First-principles data

## ZnSnSbAs (Cc), Sn vacancy defect, growth conditions giving the lowest defect formation energy
r2SCAN+rVV10 with HSE06 band edges results
defect formation energy E^f for a mid-gap Fermi level: 1.42 eV

## YAgSe2 (P212121), interstitial Y, in the growth that favours it most
r2SCAN with HSE06 band edges results
remark: further charges may be stable; From another starting structure this defect rearranged the whole cell, so a lower form exists, its energies are upper limits, and its levels may be wrong
defect formation energy E^f for a mid-gap Fermi level: 3.12 eV

## CuHg2BS4 (I-4), Si substitutional on B, growth conditions giving the lowest defect formation energy
r2SCAN with HSE06 band edges results
remark: further charges may be stable
defect formation energy E^f for a mid-gap Fermi level: 0.05 eV

## BaRh2Si9 (C2/c), In substitutional on Si, at (0.0, 0.34, 0.52), Wyckoff 8f, defect E_form minimized over allowed chemical potentials
r2SCAN with HSE06 band edges results
defect formation energy E^f for a mid-gap Fermi level: 1.53 eV